{"compound": "Sr2Pd3AuSi4", "space_group": "P-4m2", "method": "DFT-r2SCAN", "EFG V_zz (Sr) [×10²¹ V/m²]": -0.91, "EFG asymmetry (Sr)": 0.40, "unsigned quadrupole coupling constant (QCC) of Sr [MHz]": 6.71, "maximum strontium nuclear quadrupole resonance (NQR) frequency [MHz]": 1.10}
{"compound": "YPt4GaAl2", "space_group": "R-3m", "method": "DFT-r2SCAN", "EFG V_zz (Y) [×10²¹ V/m²]": -0.52, "EFG asymmetry (Y)": 0.00, "EFG V_zz (Ga) [×10²¹ V/m²]": 0.05, "EFG asymmetry (Ga)": 0.00, "unsigned quadrupole coupling constant (QCC) of Ga [MHz]": 0.203, "maximum gallium nuclear quadrupole resonance (NQR) frequency [MHz]": 0.102}
{"compound": "MgCu4As2", "space_group": "P42/mnm", "method": "DFT-r2SCAN", "EFG V_zz (Mg) [×10²¹ V/m²]": -0.58, "EFG asymmetry (Mg)": 0.04, "unsigned quadrupole coupling constant (QCC) of Mg [MHz]": 2.81, "maximum magnesium nuclear quadrupole resonance (NQR) frequency [MHz]": 0.842, "EFG V_zz (Cu) [×10²¹ V/m²]": 1.46, "EFG asymmetry (Cu)": 0.41}
{"compound": "NdCrGe3", "space_group": "P63/mmc", "method": "DFT-r2SCAN", "EFG V_zz (Cr) [×10²¹ V/m²]": -1.56, "EFG asymmetry (Cr)": 0.00, "unsigned quadrupole coupling constant (QCC) of Cr [MHz]": 5.65, "maximum chromium nuclear quadrupole resonance (NQR) frequency [MHz]": 2.82, "EFG V_zz (Ge) [×10²¹ V/m²]": -1.91, "EFG asymmetry (Ge)": 0.00}